ZrNbCN (Pmma) by r2SCAN meta-GGA => mean density of states in a window of roughly ±0.4 eV centred on EF 0.280 states/eV per atom
TaFe2Pt (P4/mmm) by vdW-DF => mean density of states in a window of roughly ±0.4 eV centred on EF 0.803 states/eV per atom, spin polarization around the Fermi energy -55.93 %, maximum atom-resolved spin moment 1.651 μB
TaTi (Pmmm), 1 + 1 superlattice by vdW-DF-cx => mean density of states in a window of roughly ±0.4 eV centred on EF 1.312 states/eV per atom
Ir4GaSn2Pb (P-6m2), (1,1) superlattice by MS2 => mean density of states in a window of roughly ±0.4 eV centred on EF 0.471 states/eV per atom
La2Lu2Ge2O (I4/mmm) by r2SCAN meta-GGA => mean density of states in a window of roughly ±0.4 eV centred on EF 0.685 states/eV per atom
Sc2Ti2GaGe (P4/nmm), (2,2) superlattice by optPBE-vdW => mean density of states in a window of roughly ±0.4 eV centred on EF 1.016 states/eV per atom
ZrTiIr4Cu2 (P4/mmm), (1,1) superlattice by GGA-PBEsol (remark: doubtful: the average over energy may be far from the value at the Fermi level itself, and can even change the other way) => mean density of states in a window of roughly ±0.4 eV centred on EF 0.702 states/eV per atom
β-elemental tin by GGA-PBEsol => mean density of states in a window of roughly ±0.4 eV centred on EF 0.471 states/eV per atom